Simulation summary

Within DFT (r2SCAN), Pb2O3 (R-3c) is found to have a D_calc of 9.48 g/cc, a decomposition energy ΔEd (compound minus competing phases) of 198 meV/atom, a cohesive energy of 3.74 eV/atom and a D(EF) of 0.56 per eV per atom. Measurements on Pb2O3 (monoclinic, P21/c) find a density of 10.05 g/cm³.
MoCoTe4 (P6_3/mmc) was studied in r2SCAN+rVV10, where its D_calc equals 7.55 g/cc, its decomposition energy ΔEd (compound minus competing phases) equals 38 meV/atom, its cohesive energy equals 3.71 eV/atom and its D(EF) equals 0.26 per eV per atom.
LiAgIn2S4 (I-4) was studied in r2SCAN+rVV10, where its D_calc equals 4.20 g/cc, its decomposition energy ΔEd (compound minus competing phases) equals 0 meV/atom and its cohesive energy equals 3.64 eV/atom.
WVLiS4 (Pmma) was studied in r2SCAN+rVV10, where its D_calc equals 5.38 g/cc, its decomposition energy ΔEd (compound minus competing phases) equals 27 meV/atom and its cohesive energy equals 5.05 eV/atom.
Within DFT-PBEsol, Ir3Mg2Dy (P-3m1) is found to have a D_calc of 13.43 g/cc and a D(EF) of 0.43 per eV per atom.
Within DFT (r2SCAN), Li5Al10Nb3V2N20 (P21/m) is found to have a D_calc of 3.90 g/cc and a cohesive energy of 5.48 eV/atom.
Cu3O4 (P2_1/c) was studied in r2SCAN+U, where its D_calc equals 6.01 g/cc and its decomposition energy ΔEd (compound minus competing phases) equals 79 meV/atom.
Sc3SiN (Pm-3m) was studied in DFT (r2SCAN), where its D_calc equals 3.62 g/cc, its decomposition energy ΔEd (compound minus competing phases) equals 82 meV/atom, its cohesive energy equals 5.53 eV/atom and its D(EF) equals 0.54 per eV per atom.
V4KO10F (Cm) was studied in DFT (r2SCAN), where its D_calc equals 2.87 g/cc, its decomposition energy ΔEd (compound minus competing phases) equals 36 meV/atom and its cohesive energy equals 5.58 eV/atom.
Within DFT (r2SCAN), Sc2ZnB6 (Cmmm) is found to have a D_calc of 4.21 g/cc, a decomposition energy ΔEd (compound minus competing phases) of 63 meV/atom, a cohesive energy of 5.73 eV/atom and a D(EF) of 0.18 per eV per atom.
Within r2SCAN+U, Pt2TiO6 (Pbcn) is found to have a D_calc of 9.30 g/cc and a decomposition energy ΔEd (compound minus competing phases) of 27 meV/atom.
Within r2SCAN+rVV10, SrPbSeS (P4/mmm) is found to have a D_calc of 5.98 g/cc, a decomposition energy ΔEd (compound minus competing phases) of 19 meV/atom and a cohesive energy of 4.27 eV/atom.
Within DFT (r2SCAN), BiMg23La6 (Fm-3m) is found to have a D_calc of 3.33 g/cc, a decomposition energy ΔEd (compound minus competing phases) of -4 meV/atom, a cohesive energy of 2.38 eV/atom and a D(EF) of 0.61 per eV per atom.
VMg3S4 (Pm-3m) was studied in r2SCAN+rVV10, where its D_calc equals 3.05 g/cc, its decomposition energy ΔEd (compound minus competing phases) equals 38 meV/atom and its cohesive energy equals 4.41 eV/atom.
Within DFT (r2SCAN), AlBa11Sb3As6 (Iba2) is found to have a D_calc of 5.06 g/cc, a decomposition energy ΔEd (compound minus competing phases) of 59 meV/atom and a cohesive energy of 3.68 eV/atom.
Ge4As2Te7 (R3m) was studied in r2SCAN+rVV10, where its D_calc equals 6.22 g/cc, its decomposition energy ΔEd (compound minus competing phases) equals 25 meV/atom, its cohesive energy equals 3.07 eV/atom and its D(EF) equals 0.03 per eV per atom. As measured, Ge4As2Te7 (trigonal, R-3m) has a density of 6.3 g/cm³ (X-ray density).